DFT results

crystal; space group; method; result
AgBiCl2S; No. 63; r2SCAN; "Cl NQCC (absolute value) 11.4 MHz; maximum chlorine nuclear quadrupole resonance (NQR) frequency 5.78 MHz"
cubic Na3Sb; Fm-3m; r2SCAN+rVV10; "Sb 5s PDOS per atom integrated over occupied states 1.7; centroid of the occupied Sb 5s PDOS (E_VBM = 0) -7.96 eV; Sb 5p PDOS per atom integrated over occupied states 4.8; centroid of the occupied Sb 5p PDOS (E_VBM = 0) -1.05 eV"